1. pair of neutral Cl and K atoms in vacuum, lowest state found, V(r)/(Z_1Z_2e²/4πε_0r): scalar-relativistic r2SCAN (remark: not checked against measurements) interatomic screening function at 0.45 Å separation 0.0985, interatomic screening function at 0.5 Å separation 0.0827, interatomic screening function at 0.6 Å separation 0.0609, interatomic screening function at 0.7 Å separation 0.0469, interatomic screening function at 0.8 Å separation 0.0356, interatomic screening function at 0.9 Å separation 0.0260
2. pair of neutral Zn and Sn atoms in vacuum, lowest state found, V(r)/(Z_1Z_2e²/4πε_0r): scalar-relativistic r2SCAN (remark: not checked against measurements) interatomic screening function at 1.3 Å separation 0.00254, interatomic screening function at 1.4 Å separation 0.00175, interatomic screening function at 1.5 Å separation 0.00121, interatomic screening function at 1.6 Å separation 0.000822, interatomic screening function at 1.8 Å separation 0.000344, interatomic screening function at 2 Å separation 9.65e-05
3. an isolated pair of neutral Mo and Hg atoms, lowest electronic state found, the interaction energy over the bare nuclei's repulsion: scalar-relativistic r2SCAN (remark: not checked against measurements) interatomic screening function at 1.5 Å separation 0.00110, interatomic screening function at 1.6 Å separation 0.000804, interatomic screening function at 1.8 Å separation 0.000422, interatomic screening function at 2 Å separation 0.000202, interatomic screening function at 2.2 Å separation 8.41e-05, interatomic screening function at 2.4 Å separation 2.36e-05
4. pair of neutral Y and Cs atoms in vacuum, lowest state found, V(r)/(Z_1Z_2e²/4πε_0r): scalar-relativistic r2SCAN (remark: not checked against measurements) interatomic screening function at 2.4 Å separation 0.000149, interatomic screening function at 2.6 Å separation 6.2e-05, interatomic screening function at 2.8 Å separation 1.03e-05, interatomic screening function at 3 Å separation -2.23e-05, interatomic screening function at 3.25 Å separation -4.64e-05
5. pair of neutral S and Ca atoms in vacuum, lowest state found, V(r)/(Z_1Z_2e²/4πε_0r): scalar-relativistic r2SCAN (remark: not checked against measurements) interatomic screening function at 1.6 Å separation 0.00167, interatomic screening function at 1.8 Å separation -0.000249, interatomic screening function at 2 Å separation -0.00138
6. an isolated pair of neutral Co atoms, lowest electronic state found, the interaction energy over the bare nuclei's repulsion: scalar-relativistic r2SCAN (remark: not checked against measurements; r2SCAN's free Co atom has a configuration that isn't the lowest in CCSD(T)) interatomic screening function at 0.8 Å separation 0.0141, interatomic screening function at 0.9 Å separation 0.00926, interatomic screening function at 1 Å separation 0.00604, interatomic screening function at 1.1 Å separation 0.00384, interatomic screening function at 1.2 Å separation 0.00240, interatomic screening function at 1.3 Å separation 0.00144
7. system of two uncharged Hg atoms in free space, lowest state found, V(r)/(Z_1Z_2e²/4πε_0r): scalar-relativistic r2SCAN (remark: not checked against measurements) interatomic screening function at 1 Å separation 0.00430, interatomic screening function at 1.1 Å separation 0.00307, interatomic screening function at 1.2 Å separation 0.00219, interatomic screening function at 1.3 Å separation 0.00158, interatomic screening function at 1.4 Å separation 0.00114, interatomic screening function at 1.5 Å separation 0.000815
8. pair of neutral Al and Sc atoms in vacuum, lowest state found, V(r)/(Z_1Z_2e²/4πε_0r): scalar-relativistic r2SCAN (remark: not checked against measurements) interatomic screening function at 0.15 Å separation 0.369, interatomic screening function at 0.2 Å separation 0.282, interatomic screening function at 0.25 Å separation 0.222, interatomic screening function at 0.3 Å separation 0.182, interatomic screening function at 0.35 Å separation 0.151, interatomic screening function at 0.4 Å separation 0.122
9. pair of neutral Br and Cs atoms in vacuum, lowest state found, V(r)/(Z_1Z_2e²/4πε_0r): scalar-relativistic r2SCAN (remark: not checked against measurements) interatomic screening function at 0.3 Å separation 0.121, interatomic screening function at 0.35 Å separation 0.0960, interatomic screening function at 0.4 Å separation 0.0756, interatomic screening function at 0.45 Å separation 0.0603, interatomic screening function at 0.5 Å separation 0.0492, interatomic screening function at 0.6 Å separation 0.0342
10. pair of neutral He and Sn atoms in vacuum, lowest state found, V(r)/(Z_1Z_2e²/4πε_0r): scalar-relativistic r2SCAN (remark: not checked against measurements) interatomic screening function at 0.1 Å separation 0.467, interatomic screening function at 0.125 Å separation 0.403, interatomic screening function at 0.15 Å separation 0.352, interatomic screening function at 0.2 Å separation 0.280, interatomic screening function at 0.25 Å separation 0.227, interatomic screening function at 0.3 Å separation 0.183
11. pair of neutral Cl and Sn atoms in vacuum, lowest state found, V(r)/(Z_1Z_2e²/4πε_0r): scalar-relativistic r2SCAN (remark: not checked against measurements) interatomic screening function at 0.6 Å separation 0.0448, interatomic screening function at 0.7 Å separation 0.0311, interatomic screening function at 0.8 Å separation 0.0215, interatomic screening function at 0.9 Å separation 0.0153, interatomic screening function at 1 Å separation 0.0111, interatomic screening function at 1.1 Å separation 0.00819
12. an isolated pair of neutral I and Tl atoms, lowest electronic state found, the interaction energy over the bare nuclei's repulsion: scalar-relativistic r2SCAN (remark: not checked against measurements; lacks spin-orbit coupling, which matters here) interatomic screening function at 2 Å separation 0.000114, interatomic screening function at 2.2 Å separation -2.14e-05, interatomic screening function at 2.4 Å separation -9.91e-05
13. pair of neutral Cs and Bi atoms in vacuum, lowest state found, V(r)/(Z_1Z_2e²/4πε_0r): scalar-relativistic r2SCAN (remark: not checked against measurements) interatomic screening function at 0.9 Å separation 0.00863, interatomic screening function at 1 Å separation 0.00617, interatomic screening function at 1.1 Å separation 0.00446
14. pair of neutral Mn and Ag atoms in vacuum, lowest state found, V(r)/(Z_1Z_2e²/4πε_0r): scalar-relativistic r2SCAN (remark: not checked against measurements) interatomic screening function at 2 Å separation 2.47e-05, interatomic screening function at 2.2 Å separation -0.000120, interatomic screening function at 2.4 Å separation -0.000186
15. an isolated pair of neutral Ag and Re atoms, lowest electronic state found, the interaction energy over the bare nuclei's repulsion: scalar-relativistic r2SCAN (remark: not checked against measurements) interatomic screening function at 0.4 Å separation 0.0622, interatomic screening function at 0.45 Å separation 0.0483, interatomic screening function at 0.5 Å separation 0.0380, interatomic screening function at 0.6 Å separation 0.0247, interatomic screening function at 0.7 Å separation 0.0165, interatomic screening function at 0.8 Å separation 0.0110
16. pair of neutral H and Se atoms in vacuum, lowest state found, V(r)/(Z_1Z_2e²/4πε_0r): scalar-relativistic r2SCAN (remark: not checked against measurements) interatomic screening function at 0.25 Å separation 0.224, interatomic screening function at 0.3 Å separation 0.176, interatomic screening function at 0.35 Å separation 0.142, interatomic screening function at 0.4 Å separation 0.118, interatomic screening function at 0.45 Å separation 0.0984, interatomic screening function at 0.5 Å separation 0.0827
17. pair of neutral B and V atoms in vacuum, lowest state found, V(r)/(Z_1Z_2e²/4πε_0r): scalar-relativistic r2SCAN (remark: not checked against measurements; r2SCAN's free V atom has a configuration that isn't the lowest in CCSD(T)) interatomic screening function at 0.6 Å separation 0.0614, interatomic screening function at 0.7 Å separation 0.0404, interatomic screening function at 0.8 Å separation 0.0259, interatomic screening function at 0.9 Å separation 0.0165, interatomic screening function at 1 Å separation 0.0103, interatomic screening function at 1.1 Å separation 0.00628
18. pair of neutral Ga and Br atoms in vacuum, lowest state found, V(r)/(Z_1Z_2e²/4πε_0r): scalar-relativistic r2SCAN (remark: not checked against measurements) interatomic screening function at 0.6 Å separation 0.0374, interatomic screening function at 0.7 Å separation 0.0248, interatomic screening function at 0.8 Å separation 0.0161, interatomic screening function at 0.9 Å separation 0.0108, interatomic screening function at 1 Å separation 0.00741, interatomic screening function at 1.1 Å separation 0.00518
19. an isolated pair of neutral Cr and La atoms, lowest electronic state found, the interaction energy over the bare nuclei's repulsion: scalar-relativistic r2SCAN (remark: not checked against measurements; r2SCAN's free La atom has a configuration that isn't the lowest in CCSD(T)) interatomic screening function at 1.6 Å separation 0.000517, interatomic screening function at 1.8 Å separation 7.37e-05, interatomic screening function at 2 Å separation -9.41e-05, interatomic screening function at 2.2 Å separation -0.000145
20. pair of neutral H and As atoms in vacuum, lowest state found, V(r)/(Z_1Z_2e²/4πε_0r): scalar-relativistic r2SCAN (remark: not checked against measurements) interatomic screening function at 1.2 Å separation -0.00355, interatomic screening function at 1.3 Å separation -0.00641
21. an isolated pair of neutral As and Ir atoms, lowest electronic state found, the interaction energy over the bare nuclei's repulsion: scalar-relativistic r2SCAN (remark: not checked against measurements) interatomic screening function at 0.35 Å separation 0.0834, interatomic screening function at 0.4 Å separation 0.0652, interatomic screening function at 0.45 Å separation 0.0517, interatomic screening function at 0.5 Å separation 0.0412, interatomic screening function at 0.6 Å separation 0.0258, interatomic screening function at 0.7 Å separation 0.0167
22. an isolated pair of neutral Ti and Rb atoms, lowest electronic state found, the interaction energy over the bare nuclei's repulsion: scalar-relativistic r2SCAN (remark: not checked against measurements) interatomic screening function at 0.6 Å separation 0.0416, interatomic screening function at 0.7 Å separation 0.0300, interatomic screening function at 0.8 Å separation 0.0216, interatomic screening function at 0.9 Å separation 0.0155
23. an isolated pair of neutral B and La atoms, lowest electronic state found, the interaction energy over the bare nuclei's repulsion: scalar-relativistic r2SCAN (remark: not checked against measurements) interatomic screening function at 0.15 Å separation 0.338, interatomic screening function at 0.2 Å separation 0.261, interatomic screening function at 0.25 Å separation 0.201, interatomic screening function at 0.3 Å separation 0.159, interatomic screening function at 0.35 Å separation 0.129, interatomic screening function at 0.4 Å separation 0.106
24. an isolated pair of neutral Li and W atoms, lowest electronic state found, the interaction energy over the bare nuclei's repulsion: scalar-relativistic r2SCAN (remark: not checked against measurements) interatomic screening function at 0.4 Å separation 0.0872, interatomic screening function at 0.45 Å separation 0.0704, interatomic screening function at 0.5 Å separation 0.0571, interatomic screening function at 0.6 Å separation 0.0386
25. pair of neutral Zn and I atoms in vacuum, lowest state found, V(r)/(Z_1Z_2e²/4πε_0r): scalar-relativistic r2SCAN (remark: not checked against measurements) interatomic screening function at 2.2 Å separation -0.000108, interatomic screening function at 2.4 Å separation -0.000162
26. pair of neutral Na and Cu atoms in vacuum, lowest state found, V(r)/(Z_1Z_2e²/4πε_0r): scalar-relativistic r2SCAN (remark: not checked against measurements) interatomic screening function at 1.6 Å separation 0.000828, interatomic screening function at 1.8 Å separation 7.98e-05, interatomic screening function at 2 Å separation -0.000383, interatomic screening function at 2.2 Å separation -0.000671
27. an isolated pair of neutral Br and Nb atoms, lowest electronic state found, the interaction energy over the bare nuclei's repulsion: scalar-relativistic r2SCAN (remark: not checked against measurements) interatomic screening function at 2.2 Å separation -0.000376
28. pair of neutral Si and Os atoms in vacuum, lowest state found, V(r)/(Z_1Z_2e²/4πε_0r): scalar-relativistic r2SCAN (remark: not checked against measurements) interatomic screening function at 0.25 Å separation 0.162, interatomic screening function at 0.3 Å separation 0.124, interatomic screening function at 0.35 Å separation 0.0969, interatomic screening function at 0.4 Å separation 0.0770, interatomic screening function at 0.45 Å separation 0.0615, interatomic screening function at 0.5 Å separation 0.0493
29. system of two uncharged Sn atoms in free space, lowest state found, V(r)/(Z_1Z_2e²/4πε_0r): scalar-relativistic r2SCAN (remark: not checked against measurements) interatomic screening function at 2.4 Å separation -0.000133
30. an isolated pair of neutral Ca and Cs atoms, lowest electronic state found, the interaction energy over the bare nuclei's repulsion: scalar-relativistic r2SCAN (remark: not checked against measurements) interatomic screening function at 0.6 Å separation 0.0401, interatomic screening function at 0.7 Å separation 0.0282, interatomic screening function at 0.8 Å separation 0.0208, interatomic screening function at 0.9 Å separation 0.0159, interatomic screening function at 1 Å separation 0.0123, interatomic screening function at 1.1 Å separation 0.00935
31. pair of neutral Ar and V atoms in vacuum, lowest state found, V(r)/(Z_1Z_2e²/4πε_0r): scalar-relativistic r2SCAN (remark: not checked against measurements; r2SCAN's free V atom has a configuration that isn't the lowest in CCSD(T)) interatomic screening function at 1.4 Å separation 0.00407, interatomic screening function at 1.5 Å separation 0.00295, interatomic screening function at 1.6 Å separation 0.00210, interatomic screening function at 1.8 Å separation 0.00101, interatomic screening function at 2 Å separation 0.000458, interatomic screening function at 2.2 Å separation 0.000198
32. pair of neutral Ir and Pt atoms in vacuum, lowest state found, V(r)/(Z_1Z_2e²/4πε_0r): scalar-relativistic r2SCAN (remark: not checked against measurements; lacks spin-orbit coupling, which matters here) interatomic screening function at 1.8 Å separation 3.97e-05, interatomic screening function at 2 Å separation -5.52e-05, interatomic screening function at 2.2 Å separation -9.54e-05